First-principles data

compound; symmetry; case; functional; remark; result
Cs2SeCl6 (110); Fm-3m; 10.9 Å film; HSE12s; -; valence band maximum below the vacuum level 7.22 eV
Ca2Ga5Al3; P-4m2; neutral Ca vacancy (V_Ca), 30-atom cell; r²SCAN; -; "average outward breathing displacement of the defect's nearest neighbours -0.023 angstrom; maximum atomic displacement in the host lattice 0.067 angstrom"
MgZnGa4O8; R3m; Cd substituting for Ga (4-fold site), 1 in 16; r²SCAN; -; "a-axis length 5.904 angstrom; c 14.47 angstrom; doped-site bond distance d_avg, averaged over the 4 nearest neighbours 2.145 angstrom; relative change in mean atomic volume 1.808 %"
CrSi2-type NbGe2; -; neutral Ge vacancy (V_Ge), 27-atom cell, Ge-rich; HSE; doubtful: it includes the strain energy of another functional's geometry; E_f 1.91 eV